At the DFT (PBEsol) level, NbV₂Au₉ in P3̄m1 (remark: doubtful: the cell and its end members may not have kept one structure) shows an energy relative to the composition-weighted average of VAu₃ and NbAu₃ in their Pm3̄m forms of -4.583 meV atom⁻¹.